According to r2SCAN+rVV10, Ir (111)/X1 oxyorthosilicate-structured La$_{2}$SiO$_{5}$ (100) has an interfacial spacing d of 2.22 Å.

At the r2SCAN with HSE06 band edges level, a WSi$_{2}$/Si (001) Schottky junction, with Bi segregated at the interface (remark: this method failed its lab check) shows an E$_{c}$ − E$_{F}$ at the interface of 0.44 eV and an E$_{F}$ − E$_{v}$ at the interface of 0.68 eV.

At the HSE06 + SOC level, the In$_{x}$Al$_{1-x}$As (x = 0.375)/In$_{x}$Al$_{1-x}$As (x = 0.625) heterojunction grown on InAs$_{0.4375}$P$_{0.5625}$(110) shows a conduction band offset of In$_{0.625}$Al$_{0.375}$As with respect to In$_{0.375}$Al$_{0.625}$As of -0.219 eV, a valence band offset of In$_{0.375}$Al$_{0.625}$As with respect to In$_{0.625}$Al$_{0.375}$As of -0.029 eV, a calculated E$_{g}$(In$_{0.375}$Al$_{0.625}$As) of 1.276 eV and a calculated E$_{g}$(In$_{0.625}$Al$_{0.375}$As) of 1.028 eV.

According to r2SCAN+rVV10, Sb (0001)/TaN-terminated ε-Fe2N-structured Ta$_{2}$N (11$\bar{2}$1) has a work of separation (WoS) of 1.56 J/m2, a contact angle of 0 ° and an interfacial spacing d of 2.24 Å.

At the r2SCAN+rVV10 level, orthorhombic TiSi (001) on a tetragonal AlInP$_{2}$ (100) [zincblende (110)] substrate shows a minimum distance across the interface d$_{min}$ of 2.27 Å and an interface dipole potential step ΔV of -0.62 eV.

According to r2SCAN+rVV10, orthorhombic ScGe$_{2}$ (010) on a cubic Rb$_{2}$S (110) substrate (remark: this method failed a lab check: work of separation) has a work of interfacial separation of 0.87 J/m2.

At the r2SCAN+rVV10 level, tetragonal Sn (110) on an orthorhombic Sb$_{2}$Se$_{3}$ (100) substrate (remark: this method failed a lab check: work of separation) shows a work of interfacial separation of 0.42 J/m2.

According to r2SCAN+rVV10, Ca (001)/Ti-terminated 211 MAX-structured Ti$_{2}$AlN (0001) has a work of separation (WoS) of 2.06 J/m2, an adhesion energy W$_{ad}$ (capped at twice the metal's surface energy) of 1.10 J/m2, a contact angle of 0 ° and an interfacial spacing d of 2.81 Å.